DFT results

ωB97M-V//ωB97X-D3(BJ) gives gaseous SiF3(hmds) (name: (bis(trimethylsilyl)amino)trifluorosilane) (remark: not checked against measurements; the ion is at best metastable; a dipole-bound anion wouldn't show in this basis) an adiabatic electron affinity of -0.80 eV.
rev-vdW-DF2 gives CH3NCH2 on the Al-terminated (110) surface of Al3Ta precovered with 8.6 O/nm² (periodic surface cell of 1.4 square nanometres) (remark: the surface itself rearranges; the layer has a lower arrangement that the search missed; the search may have missed a lower arrangement of the layer) a shortest bond from adsorbate C to surface Al of 2.02 Å, a shortest bond from adsorbate N to surface Al of 1.96 Å, a longest C-H bond length within the adsorbate of 1.11 Å and a longest C-N bond length within the adsorbate of 1.50 Å.